Computed values

* NaGa2PTe2 (Amm2): HSEsol calculated direct band gap 0.91 eV, calculated density 4.69 g/cm³
* Al(OH)F$_2$ (I4$_1$/amd, tetragonal): G₀W₀@r2SCAN calculated lowest direct energy gap at the G0W0 level including spin–orbit interaction 10.49 eV, calculated ΔE$_g$ (direct minus fundamental, SOC-corrected G0W0) 0.11 eV
* HgPt$_2$I$_6$ (P1, triclinic): HSE06 calculated band-gap energy 1.69 eV
* LiMgTaO$_4$ (Imma, orthorhombic): r2SCAN E$_{form}$ -2.88 eV/atom
* K$_2$Zn$_3$Te$_4$ (P4$_2$/nnm, tetragonal): r2SCAN+rVV10 E$_{form}$ -0.77 eV/atom
* Hf$_3$ZrBN$_3$ (Pm-3m, cubic): r2SCAN cell volume per atom 12.2 Å³/atom
* K$_2$MgPdF$_6$ (Pmma, orthorhombic): r2SCAN E$_{form}$ -2.83 eV/atom
* Cs$_4$Cu$_2$Cd$_5$Se$_8$ (I222, orthorhombic): r2SCAN+rVV10 E$_{form}$ -0.92 eV/atom
* TbPtGe$_2$ (Immm, orthorhombic): PBE E$_{form}$ -0.87 eV/atom
* PaCI (P4/nmm, tetragonal): r2SCAN+rVV10 calculated difference between the minimum direct gap and the fundamental band gap of the freestanding monolayer 0.30 eV, monolayer ionization potential 5.19 eV, vacuum level offset ΔE$_{vac}$ between the two sides of an isolated layer 0.00 eV, calculated bandgap difference ΔE$_g$ (isolated layer minus bulk crystal) 0.02 eV, net magnetic moment per unit area of a freestanding monolayer 0 μB per nm²
* Ba$_2$GeSe$_4$ (P2$_1$/m, monoclinic): r2SCAN+rVV10 shear modulus G 16 GPa, elastic modulus (E) 40 GPa
* CoSnO3 (R3c): r2SCAN+U maximum local moment m$_{max}$ 2.57 Bohr magnetons, saturation magnetization 0.00 T, lowest energy among non-FM spin configurations, referenced to FM -17 meV per magnetic atom